Simulation summary

DFT (r2SCAN) run on Sc3VNi12 [P4/mmm] finished: magnetization M = 0.06 μ_B/atom
DFT (r2SCAN) run on Mg2FeRh5Si2 [P4/mbm, No. 127] finished: magnetization M = 0.45 μ_B/atom
DFT (r2SCAN) run on Ni2Pd6Zn [Fmmm, No. 69] finished: magnetization M = 0.34 μ_B/atom
DFT (r2SCAN) run on Cr2SeS2 [Immm, No. 71] finished: magnetization M = 0.00 μ_B/atom
DFT (r2SCAN) run on Eu2Zn2GeSi [P-6m2, No. 187] finished: magnetization M = 2.34 μ_B/atom
DFT (r2SCAN) run on Y3Mn2Ru4 [P-1, No. 2] finished: magnetization M = 0.23 μ_B/atom
DFT (r2SCAN) run on Sr3Pd2O6 [C2/c, No. 15] finished: magnetization M = 0.00 μ_B/atom
r2SCAN+rVV10 run on K2MnSe2 [Ibam] finished: magnetization M = 0.00 μ_B/atom
DFT (r2SCAN) run on Ti4Nb3Al [P4/mmm] finished: magnetization M = 0.00 μ_B/atom
DFT (r2SCAN) run on V8Mo4Cr [C2/m, No. 12] finished: magnetization M = 0.00 μ_B/atom
r2SCAN+U run on Ba4CoTa10O30 [Imm2, No. 44] finished: magnetization M = 0.07 μ_B/atom
DFT (r2SCAN) run on Ba8PdIn2 [C2/m, No. 12] finished: magnetization M = 0.00 μ_B/atom
DFT (r2SCAN) run on NbV2Al [Fm-3m, No. 225] finished: magnetization M = 0.00 μ_B/atom
DFT (r2SCAN) run on La3PN5 [I4/mcm, No. 140] finished: magnetization M = 0.11 μ_B/atom
DFT (r2SCAN) run on CoRh2Pt6 [Fmmm, No. 69] finished: magnetization M = 0.64 μ_B/atom
DFT (r2SCAN) run on Lu5Si3O [I4/mcm, No. 140] finished: magnetization M = 0.11 μ_B/atom